DFT results

Bi4SeS3I4 (Pm) was studied in PET-MAD-S 1.6 (machine-learned potential) (remark: doubtful: the cell and its end members may not have kept one structure), where its excess enthalpy over a mechanical mixture of Pnma BiSI and Pnma BiSeI equals 1.917 meV per atom.
Within HSE06+D3(BJ), Bi2SeSI2 (Pmc21) (remark: doubtful: it includes the strain energy of another functional's geometry) is found to have an excess enthalpy over a mechanical mixture of Pnma BiSI and Pnma BiSeI of 5.038 meV per atom.